{"formula": "BAs", "sg": "P63/mmc, no. 194", "xc": "r2SCAN+SOC", "density of states within about 0.2 eV of the Fermi level [states/eV per atom]": 0.301, "mean Fermi velocity [10⁵ m/s]": 11.73}
{"formula": "Ta2NbRu", "sg": "P4/mmm, no. 123", "case": "-1.5% biaxial strain in the (100) plane", "xc": "SCAN", "density of states within about 0.2 eV of the Fermi level [states/eV per atom]": 0.475, "mean Fermi velocity [10⁵ m/s]": 5.883, "energy relative to the unstrained cell [meV/atom]": 8.135, "mean in-plane stress, positive in tension [GPa]": -5.217}
{"formula": "NbCoGa2", "sg": "P4/mmm, no. 123", "case": "-1% uniaxial strain along [100]", "xc": "SCAN+rVV10", "density of states within about 0.2 eV of the Fermi level [states/eV per atom]": 0.380, "mean Fermi velocity [10⁵ m/s]": 5.100, "spin polarisation near the Fermi level [%]": -4.56, "largest spin moment on one atom [μB]": 0.874}
{"formula": "TaIr2Cu", "sg": "I4/mmm", "case": "+0.8% biaxial strain in the (001) plane", "xc": "r2SCAN", "density of states within about 0.2 eV of the Fermi level [states/eV per atom]": 0.455, "mean Fermi velocity [10⁵ m/s]": 5.778, "energy relative to the unstrained cell [meV/atom]": 1.118, "mean in-plane stress, positive in tension [GPa]": 1.656}
{"formula": "Cu2WBr6", "sg": "R-3, no. 148", "xc": "PBEsol", "remark": "doubtful: a missing or small moment may come from starting with too little spin, or none", "density of states within about 0.2 eV of the Fermi level [states/eV per atom]": 0.969, "largest spin moment on one atom [μB]": 0.000}
{"formula": "Ti4In3", "sg": "P6/mmm", "xc": "PBEsol", "density of states within about 0.2 eV of the Fermi level [states/eV per atom]": 0.537, "shear modulus (Hill average) [GPa]": 73.95, "Young's modulus (Hill average) [GPa]": 180.7, "elastic constant C11 [GPa]": 206.9, "elastic constant C12 [GPa]": 58.99, "elastic constant C13 [GPa]": 57.98}
{"formula": "TaAl2W3", "sg": "P4/mmm, no. 123", "xc": "LDA", "density of states within about 0.2 eV of the Fermi level [states/eV per atom]": 0.649}
{"formula": "A15 Nb3Sn", "sg": "Pm-3n, no. 223", "case": "+1.6% uniaxial strain along [001]", "xc": "HSE06", "density of states within about 0.2 eV of the Fermi level [states/eV per atom]": 0.935}
{"formula": "SrNi2Zn3", "sg": "P6/mmm, no. 191", "xc": "WC", "density of states within about 0.2 eV of the Fermi level [states/eV per atom]": 0.528}
{"formula": "Pt2CdZn", "sg": "Pmmm, no. 47", "xc": "MS0", "density of states within about 0.2 eV of the Fermi level [states/eV per atom]": 0.239, "mean Fermi velocity [10⁵ m/s]": 10.07}
{"formula": "SrZn3Si", "sg": "I4mm", "xc": "PBEsol", "remark": "doubtful", "density of states within about 0.2 eV of the Fermi level [states/eV per atom]": 0.303}
{"formula": "Zr2TiNb6", "sg": "Fmmm, no. 69", "xc": "LDA", "density of states within about 0.2 eV of the Fermi level [states/eV per atom]": 1.585}
{"formula": "MgHfAg4", "sg": "Cmmm", "case": "at 3 GPa", "xc": "OFR2", "density of states within about 0.2 eV of the Fermi level [states/eV per atom]": 0.386}
{"formula": "WV2C2", "sg": "R-3m", "xc": "HSE06", "density of states within about 0.2 eV of the Fermi level [states/eV per atom]": 0.561}
{"formula": "ZrTaNbSi6", "sg": "P2, no. 3", "xc": "HSE06", "density of states within about 0.2 eV of the Fermi level [states/eV per atom]": 0.181}
{"formula": "MgTiZn", "sg": "P4/nmm, no. 129", "case": "on the lattice of MgHfZn", "xc": "r2SCAN+SOC", "density of states within about 0.2 eV of the Fermi level [states/eV per atom]": 0.655}
{"formula": "ScZn2GaAl", "sg": "Imm2", "case": "on the lattice of LaZn2GaAl", "xc": "rMS-RPBEl", "density of states within about 0.2 eV of the Fermi level [states/eV per atom]": 0.294}
{"formula": "Nb2Ti2C3", "sg": "R3m, no. 160", "xc": "rev-vdW-DF2", "density of states within about 0.2 eV of the Fermi level [states/eV per atom]": 0.493}
{"formula": "Ag2Au", "sg": "I4/mmm, no. 139", "xc": "LDA", "density of states within about 0.2 eV of the Fermi level [states/eV per atom]": 0.271, "mean Fermi velocity [10⁵ m/s]": 12.13}
{"formula": "HfPt2Ge3", "sg": "Pm, no. 6", "xc": "r2SCAN", "density of states within about 0.2 eV of the Fermi level [states/eV per atom]": 0.518, "Drude plasma energy (mean over directions) [eV]": 3.530, "resistivity times mean free path, ρλ (mean over directions) [10⁻¹⁶ Ω m²]": 18.83}
{"formula": "Ta2P", "sg": "P-62m", "xc": "PBEsol", "density of states within about 0.2 eV of the Fermi level [states/eV per atom]": 0.451, "shear modulus (Hill average) [GPa]": 97.80, "Young's modulus (Hill average) [GPa]": 258.3, "elastic constant C11 [GPa]": 346.9, "elastic constant C12 [GPa]": 202.8, "elastic constant C13 [GPa]": 173.0}
{"formula": "Mg4RhCu3", "sg": "P4/mmm, no. 123", "xc": "r2SCAN", "density of states within about 0.2 eV of the Fermi level [states/eV per atom]": 0.408}
{"formula": "TaRh2Cu", "sg": "Fm-3m, no. 225", "xc": "LDA", "density of states within about 0.2 eV of the Fermi level [states/eV per atom]": 0.244, "mean Fermi velocity [10⁵ m/s]": 4.880}
{"formula": "Ti5Mo3", "sg": "Cmmm", "xc": "PBEsol", "density of states within about 0.2 eV of the Fermi level [states/eV per atom]": 1.315, "shear modulus (Hill average) [GPa]": 39.58, "Young's modulus (Hill average) [GPa]": 109.8, "Poisson's ratio (Hill average)": 0.387, "longitudinal speed of sound in a polycrystal [km/s]": 5.539, "transverse speed of sound in a polycrystal [km/s]": 2.381}